Simulation summary

Compound  Symmetry  System  measured  Theory  Remark  Result
amorphous In-Ga-Zn oxide (In:Ga:Zn = 1:3:6)  -  21 Ga atoms, defect-free, quenched sample 4  -  r2SCAN  not checked against measurements; a learned potential made the glass  mean initial-state Ga 1s BE shift of the 16 atoms with 4 O nearest neighbors (vs. the overall Ga mean) 0.05 eV; mean initial-state Ga 1s BE shift of the 5 atoms with 5 O nearest neighbors (vs. the overall Ga mean) -0.17 eV
alpha-trisilicon tetranitride  P31c, no. 159  Pb atom occupying a Si lattice site (PbSi), at the 6c position, 4 × N at ⟨d⟩ = 1.74 Å  -  DD-RSH-CAM  this charge state isn't settled  nearest-neighbour Pb–N distance, charge state +2 2.06 angstrom; Pb displacement from the ideal lattice site, charge state +2 1.63 angstrom; nearest-neighbour Pb–N distance, charge state +1 1.99 angstrom; Pb displacement from the ideal lattice site, charge state +1 0.25 angstrom; nearest-neighbour Pb–N distance, charge state 0 2.00 angstrom; Pb displacement from the ideal lattice site, charge state 0 0.12 angstrom
sinoite (disilicon dinitride oxide)  -  vacancy–vacancy complex (VSi–VO), charge state 0, total spin 1, approximate point group C1  -  HSE06  the ground state is unsure  summed spin population Σρ(N) 1.92 electrons; summed spin population Σρ(O) 0.02 electrons; summed spin population Σρ(Si) 0.06 electrons
bixbyite indium sesquioxide  -  Y atom occupying an In lattice site (YIn), charge +1, spin 1/2, on the In site with 6 O at a mean 2.19 Å, about C2 symmetry, nucleus: O with 4 In at 2.11 to 2.25 Å, 2.9 Å from the atom with the most spin, mean of 2 alike  -  HSE06  -  ¹⁷O principal hyperfine coupling constant (smallest in magnitude) 4.81 MHz; ¹⁷O HFC principal value A_ii (second largest in magnitude) 5.05 MHz; largest-magnitude principal value of the ¹⁷O hyperfine tensor -9.89 MHz; core-polarization contribution to the ¹⁷O isotropic hyperfine coupling constant 4.15 MHz
bare RuAl(110)  -  surface Al atom (bonded to 6 Ru and 4 Al, and to I and Ti of the adsorbate; 0.1 Å below the adsorbate-free surface's top heavy atom; one of 2 alike) beside reacted TiI4 (split into I3Ti (on Al and Ru) and I (on Al and Ru)), coverage 1.00 per nm²  -  PBEsol ΔSCF on r2SCAN+rVV10 geometries  its lab check passed, but had no case like this; its calibration, in a metal, may not carry over; other products may be lower  binding energy E_b of the aluminum 2p3/2 level with respect to the Fermi energy after calibration to one experimental line 72.06 eV
gas-phase reaction InMe2(O2CH) → InHMe2 + CO2  -  -  -  transition-state theory on ωB97M-V//PBE0-D3(BJ)  not checked against measurements  log10 of the HPL rate constant k∞ in s⁻¹ at 200 °C -3.5; log10 of the HPL rate constant k∞ in s⁻¹ at 300 °C -0.5; log10 of the HPL rate constant k∞ in s⁻¹ at 400 °C 1.6
Ti-doped polar orthorhombic Hf0.5Zr0.5O2 (Pca2₁) with Ti on 6.25% of cation sites  -  ε_xx = ε_yy = -1% referred to the polar phase's (001) plane, this phase's own lowest-energy orientation, one SQS realization, Hf15Zr15Ti2O64  -  r2SCAN+rVV10  -  unit-cell volume per cation site 32.75 Å^3; (σ_xx + σ_yy)/2 with z along the plane normal, tensile positive -4.7 GPa
Cl-substituted rutile TiO2(110) (initially bare, 3.5 O/nm² replaced, 2 Cl per O)  -  removal of one surface atom as TiCl4(g), 1.15 nm² surface cell  -  RPBE//r2SCAN+rVV10  not checked against measurements; an upper bound; sensitive to the slab's thickness  E_removal (easiest site found, any ligands from the surface) -0.49 eV
amorphous SiO2 (4.1 OH/nm²) after the reaction Mo(CO)6 → Mo(CO)5* + CO  -  reaction Mo(CO)5* + H2 → Mo(CO)4(H2)* + CO, 1.45 nm² supercell  -  HSE06-D3(BJ)//r2SCAN+rVV10  not checked against measurements; one patch of a glass that a learned potential made; the slab has a lower form  energy of the adsorbed products relative to the separated reactants 0.71 eV; reaction energy from the separated reactants to the separated products 0.86 eV; byproduct desorption energy, E_des 0.15 eV
gas-phase reaction MoOCl4 + Si(OCH3)(OSiH3)3 → MoO(CH3O)Cl3 + SiCl(OSiH3)3  -  second reactant: a molecular model of a methoxy group; surface modeled: silica  -  transition-state theory with Eckart tunneling on PW6B95-D3(BJ)//ωB97X-D3(BJ)  not checked against measurements  log10 k_HPL at 100 °C (k in cm³/molecule/s) -23.5; log10 k_HPL at 200 °C (k in cm³/molecule/s) -22.2; log10 k_HPL at 300 °C (k in cm³/molecule/s) -21.3; log10 k_HPL at 400 °C (k in cm³/molecule/s) -20.6
acetylacetone (enol) adsorbed on bare Pt(111)  -  not dissociated, surface concentration 0.94E14 cm-2  -  r2SCAN+rVV10  -  slab deformation energy 0.25 eV; deformation energy of the adsorbate 1.75 eV; interaction energy of adsorbate and substrate frozen in their adsorbed geometries -3.52 eV; adsorption energy contribution from nonlocal vdW correlation -0.73 eV
V_O near the a-Al2O3/β-Ga2O3(-201) interface  -  4.4 Å from interface 2 in a-Al2O3, coordinated by 3 Al  -  HSE06  one site in one model; one charge is only metastable; this method missed its lab check  E(+1/0) − E_V(β-Ga2O3) 4.59 eV; transition level below conduction band of β-Ga2O3 (+1/0) -0.40 eV; (+1/0) charge transition level above the a-Al2O3 VBM 3.88 eV; (+1/0) charge transition level below the CBM of amorphous Al2O3 1.56 eV
a-InGaZnO (In:Ga:Zn = 2:3:1) with one O atom replaced by N  -  O site, original bond lengths Ga–O 1.91 Å, Zn–O 1.95 and 1.98 Å, In–O 2.20 Å  -  HSE06  a learned potential made the glass; not checked against measurements, and a related check on crystals missed; a single hole may be bound too weakly; one site in one model; includes a lasting rearrangement of the glass  effective correlation energy U_eff -0.74 eV
iridium  Fm-3m, no. 225  compressive loading in the [110] direction, uniaxial stress state  -  r2SCAN  -  small-strain Young's modulus 614 GPa
bare Cu(111) surface  -  O atom (bonded to C and Hf; one of 2 alike) of intact adsorbed Hf(OMe)4, coverage = 1.14/nm2  -  PBEsol ΔSCF on r2SCAN+rVV10 geometries  not checked against measurements; the hole is probably overscreened in this small cell; a charge-transfer final state, so the main line may lie higher  core-level O 1s binding-energy shift (relative to O bonded to C and Hf in gaseous Hf(OMe)4, after adding the adsorbate-free surface's work function) -0.75 eV
perovskite compound KNbO3  -  P4mm phase, (001) film, biaxial strain of -1%, a ≤ b in pseudocubic notation  -  LDA  the same calculation in r2SCAN+rVV10 missed its lab check; functionals give different space groups; the cell is polar, so this may be a frozen ferroelectric's response; r2SCAN+rVV10 missed a lab check of how strain shifts anatase's soft mode  a-axis soft-mode frequency 40 cm^-1; ω_soft (E ∥ b) 40 cm^-1; frequency of the soft mode polarized along c 261 cm^-1; a-axis soft-mode contribution normalized to the a-axis ionic dielectric constant 0.99; soft-mode fraction of the ionic dielectric constant along b 0.99; fractional soft-mode contribution to ε_ion along c 0.76
elementary step RuI3* → RuI2* + I* on the Ru/Si-terminated (110) surface of RuSi in the CsCl structure type  -  -  -  r2SCAN+rVV10//rev-vdW-DF2  the same calculation in rev-vdW-DF2 missed its lab check  activation energy (E_a) relative to the adsorbed reactant state 0.17 eV
pristine Mo(110)  -  one impact of a neutral 15 eV Ar atom, at normal incidence, aiming point 0.1 Å from the highest Mo atom, line of incidence 0.10 Å from surface Mo and 1.47 Å from Mo at a depth of 2.1 Å, substrate at 0 K  -  PBEsol molecular dynamics  not checked against measurements; one trajectory, not a mean  final number of broken substrate bonds 0.00
the gas-phase dissociative ionization e⁻ + SiMe2(NCO) → SiMe2⁺ + NCO + 2 e⁻  -  -  -  r2SCAN-D4//ωB97X-D3(BJ)  not checked against measurements  thermochemical threshold at 0 K 11.78 eV
CH3(ads) on clean Ru(0001)  -  not dissociated, surface concentration 0.99E14 cm-2  -  RPBE  the same calculation in r2SCAN+rVV10 missed its lab check  adsorption energy (negative if bound) -1.82 eV
intermetallic CuBe  Pm-3m, no. 221  -  a = 2.7 Å (CsCl type, 298 K)  PBEsol  -  lattice parameter a 2.6633 angstrom
H_i in a-InGaZnO4  -  in charge state -1, bonded as H–O(Ga)2(In) with O–Ga 1.95, 2.07 Å and O–In 2.53 Å, next O 1.98 Å from H  -  r2SCAN  a learned potential made the glass; this method's wavenumbers just missed their lab check  calculated harmonic O-H stretch frequency 3458 cm^-1; d_O-H 0.981 angstrom; H Bader charge 0.61 e
the gas-phase reaction Al(Me-amd)(CH3)2 → Al(CH3)3 + CH3NCNCH3  -  Me-amd: N,N'-dimethylacetamidinate  -  r2SCAN+rVV10//PBE0-D3(BJ)  the same calculation in ωB97M-V missed its lab check on main-group barriers; the saddle lies below the separated products; a bond opens before this saddle, over an unknown barrier  single-step activation enthalpy at 298 K 233.4 kJ mol⁻¹
gas-phase reaction Al(CH3CH(CH3)O)(N(CH3)2)2 → Al(CH3CH(CH2)O)(N(CH3)2) + HN(CH3)2  -  -  -  RPBE//PBE0-D3(BJ)  not checked against measurements  ΔH_298K of reaction 124.5 kJ mol⁻¹